formula  system  functional  remark  result
atomic H adsorbed on Si(100)-(2×1), with one NH2 and one H on each dimer, and every NH2 on the same side of the row  surface coverage 0.85 /nm²  r²SCAN+rVV10  not checked against measurements; a self-trapped state could be lower; the gap nearly closes, so it's sensitive to the cell and method  adsorption energy E_ads (negative = exothermic) -1.48 eV; ΔE_ads relative to ½ H2(g) 0.86 eV
O3 adsorbed on aminated monoclinic HfO2(001), with 3.8 bridging NH2 and 3.8 bridging OH per nm²  coverage 0.95 per nm², intact  RPBE-D3//r²SCAN+rVV10  not checked against measurements; the surface is metastable, as it has a lower form; at best metastable, as a reacted form is lower in r2SCAN+rVV10; a bond of the surface opens  adsorption energy E_ads (negative = exothermic) -0.71 eV
AlMe3 adsorbed on bare TiC(100)  coverage 0.82 per nm², intact  rev-vdW-DF2  the same calculation in r2SCAN+rVV10 missed its lab check; counts from the monomer, though the vapour can be largely dimers  adsorption energy E_ads (negative = exothermic) -1.68 eV
RuCpEt(CO)2 adsorbed on Mo(110), with half a layer of O in threefold hollows (2×1)  coverage 0.89 × 10¹⁴ cm⁻², molecular state  vdW-DF2  not checked against measurements  adsorption energy E_ads (negative = exothermic) -0.09 eV
RuO3 adsorbed on Ru(0001) with an I precoverage of 5.9 nm⁻²  in-plane cell area 1.02 nm²  r²SCAN+rVV10//rev-vdW-DF2  the same calculation in rev-vdW-DF2 missed its lab check on clean surfaces  E_ads (negative if bound) -3.23 eV; E_ads − E_ads(clean surface), positive if weaker 2.37 eV
TiF4 adsorbed on hydroxylated monoclinic ZrO2(-111), with 4.5 bridging OH per nm²  coverage 0.75 per nm², intact  r²SCAN+rVV10  not checked against measurements; a bond of the surface opens  adsorption energy E_ads (negative = exothermic) -3.12 eV
TiCl4 adsorbed on TiN(111), with a full layer of O in the places of the next N  coverage 1.08 per nm², intact  vdW-DF2  not checked against measurements; an idealized termination  adsorption energy E_ads (negative = exothermic) -0.42 eV
TiI4 adsorbed on a free monolayer of MoS2  coverage 0.72 per nm², intact  HSE06-D3//r²SCAN+rVV10  not checked against measurements  adsorption energy E_ads (negative = exothermic) -1.09 eV
disilazane adsorbed on hydroxylated α-Al2O3(0001), with 15.3 bridging OH per nm²  coverage 0.73 × 10¹⁴ cm⁻², molecular state  ωB97M-V//r²SCAN+rVV10  not checked against measurements  adsorption energy E_ads (negative = exothermic) -0.81 eV
N2O adsorbed on Si0.5Ge0.5(100), with OH on each dimer's Si and H on its Ge, on alternate sides of the row  coverage 0.82 per nm², intact  HSE06-D3//r²SCAN+rVV10  not checked against measurements; one random arrangement of the alloy; at best metastable, as a reacted form is lower in r2SCAN+rVV10  adsorption energy E_ads (negative = exothermic) -0.29 eV
CH3F on Si-terminated C54-TiSi2(111)  -  optB88-vdW//rev-vdW-DF2  the same calculation in rev-vdW-DF2 missed its lab check  E_ads (negative if bound) -0.23 eV; formation energy relative to CH4(g), HF(g) and H2(g) 0.84 eV
adsorbed MoOCl4 on clean anatase-TiO2(101)  coverage 0.86 × 10¹⁴ cm⁻², molecular state  rev-vdW-DF2//r²SCAN+rVV10  not checked against measurements; partly dissociated, with a bond stretched by over 18%; at best metastable, as a reacted form is lower in r2SCAN+rVV10  adsorption energy E_ads (negative = exothermic) -1.28 eV
BuOH adsorbed on bare W(110)  coverage 0.88 per nm², intact  rev-vdW-DF2  the same calculation in r2SCAN+rVV10 missed its lab check  adsorption energy E_ads (negative = exothermic) -1.16 eV
adsorbed Co(CO)3(NO) on CoSi(100) (mixed Co/Si termination, Co precoverage 20.5 nm⁻²)  in-plane cell area 1.17 nm²  r²SCAN+rVV10//rev-vdW-DF2  the same calculation in rev-vdW-DF2 missed its lab check on clean surfaces; the energy of spin polarization is rev-vdW-DF2's; an adsorbed state may be short-lived; it may split as it lands; the slab's lower magnetic state isn't used  E_ads (negative if bound) -4.77 eV
adsorbed HCl on Si-terminated NiSi2(111)  -  r²SCAN+rVV10//rev-vdW-DF2  the same calculation in rev-vdW-DF2 missed its lab check  E_ads (negative if bound) -0.20 eV
AlMe2Cl adsorbed on α-cristobalite SiO2(101) with 4.9 Si-CH3 per nm²  coverage 0.61 × 10¹⁴ cm⁻², molecular state  r²SCAN+rVV10  not checked against measurements; counts from the monomer, though the vapour can be largely dimers  adsorption energy E_ads (negative = exothermic) -0.45 eV